Calculated properties

With HSE, we obtain for monoclinic Cu$_2$SiS$_3$ (biaxially strained by +3% in the (001) plane) a unit-cell edge length a of 6.541 Å, a b-axis lattice constant of 11.57 Å, a lattice constant c of 6.221 Å, a D$_{calc}$ of 3.739 g cm⁻³, a mean NN distance of 2.196 Å and a distance from copper to the closest atom in its first coordination shell of 2.305 Å. Experimentally, Cu2SiS3 (low-temperature form, Cc) has a = 5.29, c = 10.156 Å (298 K, on the paper's own axes). Experimentally, unstrained Cu2SiS3 (low-temperature, Cc) has a density of 3.63 g/cm³.